Compound, Symmetry, Case, Method, Complexity factor Nv*K* at an electron doping level of 10²⁰ cm⁻³ and T = 300 K, n-type PF_best/PF_worst at 300 K and the optimal doping for the best axis, Complexity factor Nv*K* at a hole doping level of 10²⁰ cm⁻³ and T = 300 K, Ratio of the maximum p-type power factor along the best axis to the worst-axis power factor at the same carrier concentration and 300 K
α-AgGaO2, R-3m, "temperature: 300, doping: 20", DFT (r2SCAN), 1.0, 2.0, 11.1, 1.2